w-AlN, Sc at the Al position adjacent to O at the N position (ScAl–ON), charge 0, spin 1/2, about C1 symmetry, nucleus: N with 4 Al at 1.87 to 1.90 Å, 3.6 Å from the atom with the most spin by DD-PBE0 on HSE06 geometries -> isotropic ¹⁴N hyperfine coupling a 26.3 MHz, axial ¹⁴N hyperfine coupling b (A∥ = a + 2b) 1.66 MHz, quadrupole coupling eQVzz/h of ¹⁴N -0.24 MHz, net spin on the atom (in its Voronoi cell) 0.051 electrons